First-principles data

At the r2SCAN meta-GGA level, GaAl2NP2 (Imm2) (remark: without LO-TO splitting) shows a highest Γ-point phonon frequency of 709 cm-1. At the Stillinger-Weber (force field) level, CdHg2Zn2Se5 (I-4m2) (+2% biaxial strain in the (001) plane) (remark: without LO-TO splitting) shows a highest Γ-point phonon frequency of 313 cm-1. According to DFT (PBEsol), BaPb2Te3 (P-3m1, no. 164) (lattice parameters set to BaSn2Te3 values) (remark: without LO-TO splitting) has a highest Γ-point phonon frequency of 128 cm-1. At the DFT-LDA level, B2 RhIn ((110) in-plane biaxial strain of +1.6%) (remark: without LO-TO splitting) shows a highest Γ-point phonon frequency of 193 cm-1.